{"formula": "WMoIrAg", "case": "(001) film, about 10 Å thick (on the ordered crystal's own axes), with Ru for the outermost Mo", "xc": "HISS+SOC", "calculated bandgap [eV]": 0.00}
{"formula": "TaFeCo4", "sg": "No. 216", "case": "point defect Nb_Ta, 1 out of 4", "xc": "r2SCAN", "unit-cell edge length a [Å]": 6.623, "doped-site bond distance d_avg, averaged over the 16 nearest neighbours [Å]": 2.782, "per-atom volume change ΔV/V_0 [%]": 0.125}
{"formula": "LaH2I", "sg": "No. 166", "case": "two-dimensional structure, 1 ML", "xc": "r2SCAN+rVV10", "average electron effective mass [m₀]": 1.33}
{"formula": "BaSi2", "sg": "P4332", "case": "Co substituting for Si, 1 in 32", "xc": "r2SCAN", "total spin magnetic moment of the cell [μ_B]": 1, "maximum local spin moment [μ_B]": 1.219}